First-principles data

Task: estimate the TM result for MoWTa2C4 (space group Pmm2).
Answer: mean density of states in a window of roughly ±0.2 eV centred on EF 0.542 states/eV per atom

Task: estimate the DFT-LDA result for SnNi4Zr (space group F-43m) (lattice parameters set to ZrNi4Zn values).
Answer: mean density of states in a window of roughly ±0.2 eV centred on EF 0.858 states/eV per atom

Task: estimate the DFT (PBEsol) result for Cu2AgAsSe4 (space group I-42m).
Answer: mean density of states in a window of roughly ±0.2 eV centred on EF 0.204 states/eV per atom

Task: estimate the r²SCAN+SOC result for Mo3WC4 (space group Pmm2).
Answer: mean density of states in a window of roughly ±0.2 eV centred on EF 0.188 states/eV per atom